Calculations on Cr interstitial inside the layer of free-standing monolayer 2H-WSe2 with r2SCAN+rVV10 + SOC (remark: the same atoms are lower as another defect; such values missed their lab check) yield a (+2/+1) charge transition level above the VBM of -0.46 eV, a (+2/+1) charge transition level below the CBM of 1.87 eV, a charge-state transition energy E(+2/+1) on the absolute vacuum scale of -5.55 eV, a (+1/0) charge transition level above the VBM of 0.45 eV, a (+1/0) charge transition level below the CBM of 0.96 eV and a charge-state transition energy E(+1/0) on the absolute vacuum scale of -4.64 eV. Calculations on substitutional Ta on the Zr site in freestanding 1T-ZrS2 monolayer with rev-vdW-DF2 (remark: such values missed their lab check) yield a (+1/0) charge transition level above the VBM of 0.86 eV, a (+1/0) charge transition level below the CBM of 0.27 eV and a charge-state transition energy E(+1/0) on the absolute vacuum scale of -5.73 eV. Calculations on interstitial P in zinc-blende ZnSe (space group F-43m) with DD-RSH-CAM (remark: a lower state may be missing; a charge may not be stable; this method missed its lab check) yield a (+1/0) charge transition level above the VBM of 1.73 eV, a (+1/0) charge transition level below the CBM of 1.36 eV, a (0/-1) charge transition level above the VBM of 1.82 eV and a (0/-1) charge transition level below the CBM of 1.27 eV. Calculations on O interstitial in amorphous Ga-Zn-O (Ga:Zn = 2:1) (at a site where it rests at charge 0 as a peroxide ion, with O bonded to Zn at 1.94 Å, Ga at 2.20 Å, and O bonded to Ga at 1.90 Å, Zn at 2.00 Å) with HSE06 hybrid DFT (remark: a learned potential made the glass; not checked against measurements, and a related check on crystals missed; one site in one model) yield a (0/-2) charge transition level above the VBM of 1.99 eV. Calculations on In on W's site in free-standing monolayer 2H-WS2 with dielectric-dependent range-separated hybrid r2SCAN (remark: such values missed their lab check) yield a (-1/-2) charge transition level above the VBM of 2.67 eV, a (-1/-2) charge transition level below the CBM of 0.26 eV and a charge-state transition energy E(-1/-2) on the absolute vacuum scale of -3.76 eV. With r2SCAN meta-GGA, we obtain for the N_{O}-F_{O} associate in C-type yttria (most favourable atomic arrangement for each defect charge) (remark: its two charges lie on unlike sites or axes; not checked against measurements) a (+1/0) charge transition level above the VBM of 1.40 eV, a pressure coefficient of ε(+1/0) − E_V of -1 meV/GPa and a pressure coefficient of the energy separation from the (+1/0) level up to the CBM of 28 meV/GPa. With DD-RSH-CAM, we obtain for Ti_{Zn} in indium gallium zinc oxide (space group R3m, no. 160) (remark: less sure for a partly filled d or f shell; the host's gap may be too wide; this method missed its lab check) a (+2/+1) charge transition level above the VBM of 4.10 eV and a (+2/+1) charge transition level below the CBM of 0.37 eV. Calculations on K_{C} in 4H-silicon carbide (substitutional site 2b, coordination number 4 with Si ligands, mean bond length at the site 1.88 Å) with r2SCAN with HSE06 band edges (remark: a charge may not be stable; the host's gap may be too narrow) yield a (+1/0) charge transition level above the VBM of 2.38 eV, a (+1/0) charge transition level below the CBM of 0.76 eV, a (0/-1) charge transition level above the VBM of 2.50 eV, a (0/-1) charge transition level below the CBM of 0.63 eV, a (-1/-2) charge transition level above the VBM of 2.89 eV and a (-1/-2) charge transition level below the CBM of 0.25 eV. Calculations on the H_{i}-P_{Si} associate in beta-silicon nitride (net spin moment: 0 μB for charge +2, 1 μB for charge +1, metastable defect configuration for charge +2) with HISS (remark: it has rearranged away from the named sites; one charge is never the lowest (negative U); the pair isn't bound at some charges; this method missed its lab check) yield a (+2/+1) charge transition level above the VBM of 3.73 eV and a (+2/+1) charge transition level below the CBM of 2.89 eV. With r2SCAN with HSE06 band edges, we obtain for B_{O} in t-hafnia (remark: an unsure finite-size correction; the host's gap may be too narrow) a (+5/-3) charge transition level above the VBM of 4.44 eV and a (+5/-3) charge transition level below the CBM of 1.92 eV. With r2SCAN meta-GGA, we obtain for interstitial O in amorphous In-Zn oxide (In:Zn = 1:3) (at a site where it rests at charge 0 as a peroxide ion, with O bonded to Zn at 2.06 Å, Zn at 2.06 Å, In at 2.40 Å, and O bonded to Zn at 1.96 Å, Zn at 2.16 Å, Zn at 2.24 Å) (remark: a learned potential made the glass; not checked against measurements, and a related check on crystals missed; one site in one model; includes a lasting rearrangement of the glass) a (0/-2) charge transition level above the VBM of 0.48 eV. With rev-vdW-DF2, we obtain for an extra O atom on the Se side of free-standing Janus monolayer MoSSe in the 2H phase (remark: its spin or shape changed in this method; such values missed their lab check) a (0/-1) charge transition level above the VBM of 1.97 eV, a (0/-1) charge transition level below the CBM of -0.36 eV and a charge-state transition energy E(0/-1) on the absolute vacuum scale of -3.89 eV. With dielectric-dependent range-separated hybrid r2SCAN, we obtain for free-standing 2H-MoSe2 monolayer with an adsorbed Bi atom (remark: such values missed their lab check) a (+1/0) charge transition level above the VBM of 0.67 eV, a (+1/0) charge transition level below the CBM of 1.76 eV and a charge-state transition energy E(+1/0) on the absolute vacuum scale of -5.31 eV. Calculations on Ru_Mo–V_S complex in free-standing monolayer 2H-MoS2 with r2SCAN+rVV10 (remark: such values missed their lab check) yield a (+1/0) charge transition level above the VBM of 0.27 eV, a (+1/0) charge transition level below the CBM of 1.50 eV, a charge-state transition energy E(+1/0) on the absolute vacuum scale of -5.89 eV, a (0/-1) charge transition level above the VBM of 1.62 eV, a (0/-1) charge transition level below the CBM of 0.15 eV and a charge-state transition energy E(0/-1) on the absolute vacuum scale of -4.54 eV. With rev-vdW-DF2, we obtain for Hf_Te defect in a free-standing 2H-MoTe2 monolayer (remark: the same atoms are lower as another defect; such values missed their lab check) a (0/-1) charge transition level above the VBM of 1.36 eV, a (0/-1) charge transition level below the CBM of -0.26 eV and a charge-state transition energy E(0/-1) on the absolute vacuum scale of -3.72 eV. With r2SCAN+rVV10 with HSE06 band edges, we obtain for Li on B's site in h-BN (space group P63/mmc) (remark: the host's gap may be too narrow) a (0/-1) charge transition level above the VBM of 2.62 eV and a (0/-1) charge transition level below the CBM of 2.89 eV. Calculations on isolated H adatom on an unsupported MoSi2N4 monolayer with r2SCAN+rVV10 (remark: depends on the cell's size; one charge is never the lowest in HSE06 (negative U); such values missed their lab check) yield a (0/-1) charge transition level above the VBM of 0.65 eV, a (0/-1) charge transition level below the CBM of 1.26 eV and a charge-state transition energy E(0/-1) on the absolute vacuum scale of -4.83 eV. With r2SCAN meta-GGA, we obtain for the Va_{N}-O_{N} associate in 2H-aluminum nitride (most favourable atomic arrangement for each defect charge) (remark: its two charges lie on unlike sites or axes; not checked against measurements) a (0/-1) charge transition level above the VBM of 4.05 eV, a pressure coefficient of ε(0/-1) − E_V of 12 meV/GPa and a pressure coefficient of the energy separation from the (0/-1) level up to the CBM of 30 meV/GPa. With HSE06 hybrid DFT, we obtain for Mo_{i} in zinc-blende boron phosphide (remark: a lower state may be missing; less sure for a partly filled d or f shell; this method missed its lab check) a (+1/0) charge transition level above the VBM of 0.69 eV and a (+1/0) charge transition level below the CBM of 1.27 eV. Calculations on W replacing one S atom in an isolated Janus WSSe monolayer of 2H type with r2SCAN+rVV10 (remark: such values missed their lab check) yield a (+2/+1) charge transition level above the VBM of -0.61 eV, a (+2/+1) charge transition level below the CBM of 2.46 eV, a charge-state transition energy E(+2/+1) on the absolute vacuum scale of -6.27 eV, a (+1/0) charge transition level above the VBM of 0.62 eV, a (+1/0) charge transition level below the CBM of 1.23 eV and a charge-state transition energy E(+1/0) on the absolute vacuum scale of -5.05 eV. With r2SCAN with HSE06 band edges, we obtain for interstitial Cl in rutile MgF2 (space group P42/mnm) (remark: a lower state may be missing; the guest may have taken a host atom's site; a charge may not be stable; an unsure finite-size correction; the carriers may be the host's own; the host's gap may be too narrow) a (+3/+2) charge transition level above the VBM of 0.27 eV and a (+3/+2) charge transition level below the CBM of 9.20 eV. Calculations on P_{Al} in zinc-blende aluminum arsenide (space group F-43m, no. 216) with r2SCAN with HSE06 band edges yield a (+2/+1) charge transition level above the VBM of 0.76 eV, a (+2/+1) charge transition level below the CBM of 1.33 eV, a (+1/0) charge transition level above the VBM of 1.23 eV, a (+1/0) charge transition level below the CBM of 0.86 eV, a (0/-1) charge transition level above the VBM of 1.96 eV and a (0/-1) charge transition level below the CBM of 0.12 eV. Calculations on Os_{Ga} in wurtzite gallium(III) nitride (space group P63mc, no. 186) (μ_tot(q = +3) = 2 μB, μ_tot(q = +2) = 1 μB) with r2SCAN meta-GGA (remark: this method missed its lab check) yield a (+3/+2) charge transition level above the VBM of 0.06 eV and a (+3/+2) charge transition level below the CBM of 2.30 eV. With dielectric-dependent range-separated hybrid r2SCAN, we obtain for monolayer 1T-PtS2 (free-standing) containing OH_S (remark: such values missed their lab check) a (+1/0) charge transition level above the VBM of 1.63 eV, a (+1/0) charge transition level below the CBM of 1.53 eV, a charge-state transition energy E(+1/0) on the absolute vacuum scale of -5.63 eV, a (0/-1) charge transition level above the VBM of 2.47 eV, a (0/-1) charge transition level below the CBM of 0.69 eV and a charge-state transition energy E(0/-1) on the absolute vacuum scale of -4.80 eV.